Crystal & System & Theory & Remark & Result \\
\hline
reaction cyclo[C(CHCH2)CHCHCHCH]* → cyclo[C(CHCH)CHCHCHCH]* + H* on Ni/Si-terminated NiSi(010) (axes b < a < c) & - & RPBE//rev-vdW-DF2 & - & activation barrier relative to the adsorbed reactant 1.85 eV \\
the reaction O3* → O2* + O* on Rh(211) precovered with 1.7 hfac per nm² & 1.78 nm² cell, hfac: hexafluoroacetylacetonate & optB88-vdW//rev-vdW-DF2 & the same calculation in rev-vdW-DF2 missed its lab check on clean surfaces' barriers; it may split as it lands; the layer has a lower arrangement that the search missed; the search may have missed a lower arrangement of the layer & activation barrier relative to the adsorbed reactant 0.00 eV \\
reaction (EtCp)* → cyclo[C(CHCH3)CHCHCHCH]* + H* on Co/Si-terminated CoSi2(110) & - & optB88-vdW//rev-vdW-DF2 & the same calculation in rev-vdW-DF2 missed its lab check & activation barrier relative to the adsorbed reactant 0.19 eV \\
dissociation of adsorbed MoF5 into adsorbed MoF4 and F on CH3-precovered Mo(110) (7.1 CH3 per nm²) & 1.12 nm² cell & optB88-vdW//rev-vdW-DF2 & the same calculation in rev-vdW-DF2 missed its lab check on clean surfaces' barriers; the layer rearranges into a higher form than its reference, and a lower one may exist; the barrier may be too high, as the path starts above the reactants' lowest state & activation barrier relative to the adsorbed reactant 0.51 eV \\
cleavage of CH3CH2I* into CH2CH2I* and H* on the (0001) face of ruthenium predosed with 3.1 Me-amd per square nanometre & 1.59 nm² cell, Me-amd: N,N'-dimethylacetamidinate & optB88-vdW//rev-vdW-DF2 & the same calculation in rev-vdW-DF2 missed its lab check on clean surfaces' barriers; only an estimate, as no saddle converged; a reactant or product has no intact minimum; further bonds break past the saddle & activation barrier relative to the adsorbed reactant 0.89 eV \\
HCN* → CN* + H* step on the (001) face of Al/Cu-terminated η2-CuAl, indexed with b < c < a & - & r2SCAN+rVV10//rev-vdW-DF2 & the same calculation in rev-vdW-DF2 missed its lab check & activation barrier relative to the adsorbed reactant 0.67 eV; E_a,app (from the gas-phase reactant) -0.68 eV \\
the reaction Si2H6* → SiH3SiH2* + H* on Co/Si-terminated CoSi(100) precovered with 1.9 (Cp) per nm² & 1.56 nm² cell & optB88-vdW//rev-vdW-DF2 & the same calculation in rev-vdW-DF2 missed its lab check on clean surfaces' barriers; it may split as it lands & activation barrier relative to the adsorbed reactant 0.21 eV \\
the reaction Al(C2H5)3Cl* → Al(C2H5)2Cl* + C2H5* on Al-terminated NiAl(100) & - & optB88-vdW//rev-vdW-DF2 & the same calculation in rev-vdW-DF2 missed its lab check & activation barrier relative to the adsorbed reactant 0.32 eV \\
reaction Ni(CH2CHCH2)(Cp)* → Ni(CH2CHCH2)* + (Cp)* on Ni-terminated δ-Ni2Si(100) (axes b < a < c) precovered with 7.6 H per nm² & 1.05 nm² cell & optB88-vdW//rev-vdW-DF2 & the same calculation in rev-vdW-DF2 missed its lab check on clean surfaces' barriers; the layer rearranges into a higher form than its reference, and a lower one may exist; an adsorbate's ring lies on the surface, and has nearly left its metal & activation barrier relative to the adsorbed reactant 0.03 eV \\
the reaction Al(CH3)2Cl* → Al(CH3)2* + Cl* on Al-terminated RuAl(100) precovered with 1.9 PF3 per nm² & 1.07 nm² cell & RPBE//rev-vdW-DF2 & an adsorbed state may be short-lived & activation barrier relative to the adsorbed reactant 0.41 eV \\
I loss from TiI4* to give TiI3* and I* on the Al-terminated (110) facet of Al3Ti already carrying 17.9 Ti adatoms per nm² & 1.4 nm² cell & RPBE//rev-vdW-DF2 & the program warned about an electronic state; it may split as it lands & activation barrier relative to the adsorbed reactant 0.03 eV \\
reaction Zr(C2H5)Cp2Cl* → ZrCp2Cl* + C2H5* on Al-terminated D023-ZrAl3(110) & - & rev-vdW-DF2 & this method missed its lab check & activation barrier relative to the adsorbed reactant 0.30 eV \\
the reaction Hf(NH)Br3* → Hf(NH)Br2* + Br* on Hf/N-terminated HfN(100) & - & optB88-vdW//rev-vdW-DF2 & the same calculation in rev-vdW-DF2 missed its lab check & activation barrier relative to the adsorbed reactant 0.69 eV \\
reaction Al(CH3)3* → Al(CH3)2* + CH3* on Al/Sc-terminated Al3Sc(111) precovered with 2.5 Me-amd per nm² & 2.03 nm² cell, Me-amd: N,N'-dimethylacetamidinate & optB88-vdW//rev-vdW-DF2 & the same calculation in rev-vdW-DF2 missed its lab check on clean surfaces' barriers; the layer rearranges into a higher form than its reference, and a lower one may exist; the barrier may be too high, as the path starts above the reactants' lowest state; the surface itself rearranges & activation barrier relative to the adsorbed reactant 0.69 eV \\
reaction Ta((CH3)3CN)(HN(CH3)2)N* → Ta((CH3)3CN)N* + HN(CH3)2* on N-terminated ε-TaN(10-11) & - & optB88-vdW//rev-vdW-DF2 & the same calculation in rev-vdW-DF2 missed its lab check; the barrier may be far too high, as the path may not begin at the reactant's lowest pose; the saddle is mainly another motion than the bond's breaking & activation barrier relative to the adsorbed reactant 1.32 eV \\
reaction Mo(CH3NCH2)(N(CH3)2)* → Mo(N(CH3)2)* + CH3NCH2* on Mo/Si-terminated tetragonal MoSi2(110) & - & r2SCAN+rVV10//rev-vdW-DF2 & the same calculation in rev-vdW-DF2 missed its lab check; the saddle has no imaginary mode on a rigid slab; a much lower path may exist & activation barrier relative to the adsorbed reactant 1.62 eV \\
Cl loss from SiCl4* to give SiCl3* and Cl* on the Si-terminated (10-12) facet of TaSi2 already carrying 15.7 F adatoms per nm² & 1.53 nm² cell & optB88-vdW//rev-vdW-DF2 & the same calculation in rev-vdW-DF2 missed its lab check on clean surfaces' barriers; the surface itself rearranges; the layer rearranges into a lower form than its reference; the layer has a lower arrangement that the search missed; the barrier may be far too high, as the path may not begin at the reactant's lowest pose; counts from the reactant's rearranged layer; the top may be too high, as its layer is in a higher form than the reactant's; the search may have missed a lower arrangement of the layer; may include a further rebuilding of the surface & activation barrier relative to the adsorbed reactant 2.02 eV \\
reaction Co(CO)2* → Co(CO)* + CO* on Al/Co-terminated CoAl(110) precovered with 6.6 CO per nm² & 0.91 nm² cell & optB88-vdW//rev-vdW-DF2 & the same calculation in rev-vdW-DF2 missed its lab check on clean surfaces' barriers; the program warned about an electronic state; the layer rearranges into a higher form than its reference, and a lower one may exist & activation barrier relative to the adsorbed reactant 0.80 eV \\
H atom transfer from adsorbed CH3CH to the Al-terminated Ni2Al3(10-11) surface, leaving CH2CH* & - & optB88-vdW//rev-vdW-DF2 & the same calculation in rev-vdW-DF2 missed its lab check & activation barrier relative to the adsorbed reactant 1.05 eV \\
the reaction WOCl4* → WOCl3* + Cl* on Si-terminated tetragonal WSi2(112) precovered with 4.8 CH3 per nm² & 1.24 nm² cell & r2SCAN+rVV10//rev-vdW-DF2 & the same calculation in rev-vdW-DF2 missed its lab check on clean surfaces' barriers; includes a transfer of charge that depends on the cell, and is probably overstated; the surface itself rearranges; the layer rearranges into a higher form than its reference, and a lower one may exist; DFT didn't follow the whole path & activation barrier relative to the adsorbed reactant 1.27 eV \\
rearrangement cyclo[CH(CH3)CH2N(CH3)2SiO]* → SiOCH(CH2N(CH3)2)(CH3)* on Ni (111) & - & r2SCAN+rVV10//rev-vdW-DF2 & the same calculation in rev-vdW-DF2 missed its lab check; the surface itself rearranges; further bonds break past the saddle & activation barrier relative to the adsorbed reactant 2.61 eV \\
CH3CH2CH3(a) → CH3CH2CH2(a) + H(a) on the Ir(100) facet & - & RPBE//rev-vdW-DF2 & the reactant is unbound in this method, so this means little & activation barrier relative to the adsorbed reactant 0.61 eV \\
reaction cyclo[CH(SiH3)CHCHCHCH]* → (Cp)* + SiH3* on Si-terminated Mo5Si3(110) & - & rev-vdW-DF2 & this method missed its lab check; it probably has a faster way to split & activation barrier relative to the adsorbed reactant 1.12 eV; E_a,app (from the gas-phase reactant) -0.65 eV \\
Cl loss from MoOCl4* to give MoOCl3* and Cl* on the Si-terminated (110) facet of Mo3Si already carrying 17.7 Mo adatoms per nm² & 1.35 nm² cell & r2SCAN+rVV10//rev-vdW-DF2 & the same calculation in rev-vdW-DF2 missed its lab check on clean surfaces' barriers; an adsorbed state may be short-lived; it may split as it lands & activation barrier relative to the adsorbed reactant 0.32 eV \\